Formula, System, Theory, Remark, Electric quadrupole coupling constant C_Q of the O-17 nucleus [MHz]
amorphous InGaZnO4, "O atom (bonded to 2 In, 1 Ga and 1 Zn; 3.86 Å from the defect) at an O vacancy (charge +2; the missing O was bonded to 1 In and 3 Zn; nearest metals Zn at 2.0 Å, Zn at 2.1 Å, In at 2.3 Å, Zn at 2.6 Å and In at 3.2 Å)", LAK on r²SCAN geometries, such values missed their lab check; a learned potential made the glass, 1.44